Calculated properties

Within GGA-PBEsol, Al$_{2}$Cu$_{2}$YZr (P-6m2, hexagonal) is found to have a lowest optical phonon frequency at Γ (imaginary shown as negative) of 92.19 cm^-1. Within HSE12s, Sc3Se2S (Immm) (remark: without LO-TO splitting) is found to have a highest phonon wavenumber at q = 0 (without LO–TO splitting) of 386 cm^-1. Within HSE, Cl$_{6}$PdTl$_{2}$ (Fm-3m, cubic) is found to have a lowest optical phonon frequency at Γ (imaginary shown as negative) of 24.12 cm^-1. Within r²SCAN, As$_{3}$CoNi$_{3}$Pd$_{2}$ (Amm2, orthorhombic) is found to have a mean nearest-neighbour (NN) distance of palladium for a coordination number of 11 of 2.710 Å.